{"formula": "monoclinic zirconium oxide", "case": "Sc substituting for Zr adjacent to N substituting for O, charge -1, spin 1/2, on the O site with 4 Zr at a mean 2.21 Å, about C1 symmetry, nucleus: Zr with 6 O at 2.09 to 2.25 Å and 1 N at 2.21 Å, 2.21 Å from the atom with the most spin", "xc": "PBEsol on HSE06 geometries", "remark": "this charge is never the stable one; the sign means little, as η is near 1", "⁹¹Zr quadrupole coupling constant C_Q [MHz]": -24.6}